{"formula": "Si2CN4", "sg": "Aea2, no. 41", "case": "carbon-site iridium (Ir_C)", "xc": "DD-RSH-CAM", "shortest Ir–N separation, defect charge +2 [Å]": 1.65, "off-center distance of the Ir dopant, charge state +2 [Å]": 1.05, "shortest Ir–N separation, defect charge +1 [Å]": 1.68, "off-center distance of the Ir dopant, charge state +1 [Å]": 1.00, "shortest Ir–N separation, defect charge 0 [Å]": 1.77, "off-center distance of the Ir dopant, charge state 0 [Å]": 1.08}